DFT results

Mg3MoN3 (Cmcm, no. 63), for T = 600 K
functional: r2SCAN
median mean free path of heat carriers: 18 nm
median v_g (heat carriers): 4.1 km s⁻¹
median lifetime of heat-carrying phonons: 4.2 ps

brownmillerite Sr2Fe2O5 (Ima2, no. 46), for T = 300 K
functional: r²SCAN+U
median mean free path of heat carriers: 25 nm
median v_g (heat carriers): 3.1 km s⁻¹
median lifetime of heat-carrying phonons: 8.1 ps

Hf2S (P63/mmc), at 600 K
functional: r2SCAN
median mean free path of heat carriers: 46 nm
median v_g (heat carriers): 1.8 km s⁻¹
median lifetime of heat-carrying phonons: 23 ps

DyTiO3Cl (C2/m, no. 12), for T = 300 K
functional: r2SCAN
median mean free path of heat carriers: 20 nm
median v_g (heat carriers): 2.6 km s⁻¹
median lifetime of heat-carrying phonons: 7.3 ps

Ga2SeS2 (Imm2), at 300 K
functional: r2SCAN
median mean free path of heat carriers: 47 nm
median v_g (heat carriers): 2.2 km s⁻¹
median lifetime of heat-carrying phonons: 22 ps

BaAg2ZrS4 (I222, no. 23), for T = 300 K
functional: r²SCAN+rVV10
median mean free path of heat carriers: 6.7 nm
median v_g (heat carriers): 1.5 km s⁻¹
median lifetime of heat-carrying phonons: 4.5 ps

Ti2GeSi3 (C222_1, no. 20), for T = 300 K
functional: r2SCAN
median mean free path of heat carriers: 77 nm
median v_g (heat carriers): 4.0 km s⁻¹
median lifetime of heat-carrying phonons: 15 ps

alpha-bismuth(III) arsenate, for T = 300 K
functional: r2SCAN
median mean free path of heat carriers: 6.1 nm
median v_g (heat carriers): 1.8 km s⁻¹
median lifetime of heat-carrying phonons: 3.3 ps